{"compound": "bare monoclinic ZrO2(-111)", "system": "Cl atom (bonded to 2 Zr of the surface) of reacted PCl3 (split into Cl2P (on O and Zr) and Cl (on Zr)), coverage 0.75 per nm²", "method": "r2SCAN ΔSCF on r2SCAN+rVV10 geometries", "remark": "its lab check passed, but had no case like this; other products may be lower", "Cl 2p3/2 binding energy (referenced to the vacuum level of the adsorbate-free surface, calibrated to one measured line) [eV]": 203.26}
{"compound": "aqueous cleavage of the Si-Ge bond of SiH-Ge at a corner of a ten-atom cage cut from silicon and capped with H, as on a (111) face, with Si elsewhere (a cluster model of SiGe) by HF2⁻", "system": "3 additional explicit water molecules, 1 M etchant, associative mechanism", "method": "r2SCAN-D4/SMD//B3LYP-D4", "remark": "this method missed its lab check; rough, as its top isn't a saddle; ωB97M-V's barriers for Ge and SiGe are far above those from measured etch rates", "free energy of activation ΔG_act (25 °C, max. rise from reactants or any prior minimum) [kJ/mol]": 94.4, "log10 of the reaction rate per bond in 1/s from the Eyring equation at 25 °C with 1 M etchant": -3.8}
{"compound": "atomic iodine on the Si-terminated (011) surface of PtSi (lattice axes b < a < c), precovered with 4.4 PF3 per nm²", "system": "simulation cell of 1.58 nm² in the surface plane", "method": "rev-vdW-DF2", "remark": "this method missed its lab check on clean surfaces; the layer rearranges into a lower form than its reference; an adsorbed state may be short-lived; the search may have missed a lower arrangement of the layer", "E_ads (negative if bound) [eV]": -2.18, "change in adsorption energy relative to the clean surface (positive = weaker binding) [eV]": 0.55}
{"compound": "rhombohedral LaAlO3", "space_group": "R-3c", "system": "Ru on La's site", "method": "r2SCAN with HSE06 band edges", "remark": "such peaks were too low in GaN", "emission peak energy for radiative hole capture in charge state -1 [eV]": 1.79}
{"compound": "Ga-Zn-O in the amorphous phase (Ga:Zn at. ratio 1:5)", "system": "Zn atom (bonded to 3 O; to 4 O without the defect; 2.33 Å from the defect) at an O vacancy (charge +2; the missing O was bonded to 2 Ga and 1 Zn; nearest metals Zn at 2.3 Å, Ga at 2.9 Å, Ga at 2.9 Å, Zn at 3.0 Å and Zn at 3.2 Å)", "method": "DFT (r2SCAN)", "remark": "such values missed their lab check; a learned potential made the glass; includes a lasting rearrangement of the glass", "electric quadrupole interaction constant C_Q(⁶⁷Zn) [MHz]": 48.9, "asymmetry parameter η of the electric field gradient tensor": 0.50}
{"compound": "indium(III) phosphide", "space_group": "F-43m", "system": "ordered alloy with Mn substituting for 1 of 8 In atoms, electrically neutral F-43m cell of In7MnP8, tensile test along [111], fully relaxed apart from the imposed strain", "method": "RPBE", "true stress in tension at 1% strain [GPa]": 0.83, "true stress in tension at 2.5% strain [GPa]": 2.10, "true stress in tension at 5% strain [GPa]": 4.10, "true stress in tension at 7.5% strain [GPa]": 5.97, "true stress in tension at 10% strain [GPa]": 7.62, "true stress in tension at 12.5% strain [GPa]": 8.91}
{"compound": "pristine (2×2) adatom–rest-atom Si(111) slab after HBr adsorption at 3.9 per nm²", "system": "lateral cell area of 1.53 nm²", "method": "r2SCAN+rVV10", "remark": "a rebuilt layer, which a real surface needn't reach", "N_broken (back bonds, per cell)": 9}
{"compound": "amorphous Ga-Zn oxide (Ga:Zn = 5:1)", "system": "Ga atom (bonded to 5 O; 2.95 Å from the defect) at an O vacancy with one H 2.9 Å away (charge -1; as H on metal; the missing O was bonded to 3 Ga; the metals nearest to the vacant site are Ga at 1.5 Å, Ga at 1.6 Å, Ga at 2.1 Å, Ga at 3.1 Å and Ga at 3.5 Å)", "method": "HSE06 on r2SCAN geometries", "remark": "such values missed their lab check; a learned potential made the glass; metals trap two of the electrons; the sign means little, as η is near 1", "nuclear quadrupole coupling constant C_Q of ⁷¹Ga [MHz]": -7.5}
{"compound": "isolated slab with 8 metal-atom layers built from bulk P42/nmc Hf0.5Zr0.5O2 in the (100) orientation", "system": "indexed with a = 3.6 Å, b = 3.6 Å, c = 5.2 Å, alternating Hf/Zr layers, coverage of 1 H2O per 37 Å² surface cell on each side", "method": "r2SCAN+rVV10", "remark": "not checked against measurements; it may have no barrier to the lower form; sensitive to the arrangement of H; only metastable", "absolute vacuum-level difference between the two surfaces [eV]": 0.00}
{"compound": "Ga2O3 with an amorphous structure", "system": "O atom (of a hydroxyl; neighbours Ga at 1.91 Å (which has 4 O), Ga at 2.05 Å (6 O), Ga at 2.30 Å (6 O); H at 0.976 Å; 0.98 Å from the defect) at interstitial H (charge +1; as a hydroxyl; nearest metals Ga at 2.3 Å, Ga at 2.4 Å, Ga at 2.7 Å, Ga at 2.7 Å and Ga at 3.0 Å), 1 eV broadening, energies calibrated against the measured ZnO peak", "method": "r2SCAN with half a core hole", "remark": "such values missed their lab check; a learned potential made the glass", "oxygen K-edge photoabsorption onset (defined by σ reaching 0.25 Mb) [eV]": 534.82, "E_centroid (O K-edge XAS, 528–548 eV) [eV]": 540.60, "O K-edge XANES peak energy (peak 1 of 2) [eV]": 536.9, "photon energy of O K-edge absorption peak 2 of 2 [eV]": 541.5}
{"compound": "Al(CH3O)I2 adsorbed on Al-terminated D023-ZrAl3(110)", "method": "RPBE//rev-vdW-DF2", "remark": "the same calculation in rev-vdW-DF2 missed its lab check on binding energies", "G_ads (harmonic), 10 Pa, 200 °C [eV]": -0.48, "G_ads (harmonic), 10 Pa, 300 °C [eV]": -0.19, "G_ads (harmonic), 10 Pa, 400 °C [eV]": 0.10}
{"compound": "ruthenium metal", "space_group": "Fm-3m", "system": "uniaxial tension along [100] superimposed on a constant hydrostatic tensile stress of 2 GPa, other stress components relaxed, stress and strain relative to the hydrostatic state", "method": "DFT (r2SCAN)", "remark": "past the first instability in r2SCAN", "true stress in tension at 22.5% strain [GPa]": 48.0, "true stress in tension at 25% strain [GPa]": 47.7, "true stress in tension at 27.5% strain [GPa]": 47.1, "true stress in tension at 30% strain [GPa]": 46.4}